Task: estimate the EAM (force field) result for Fe4Co3Pt (space group Cmmm) (-2% uniaxial strain along [010]).
Answer: volume 11.4 Å³/atom

Task: estimate the GGA-PBEsol result for Ca3NiReSe7 (space group I4mm) (at 1.5 GPa).
Answer: volume change -3.075 %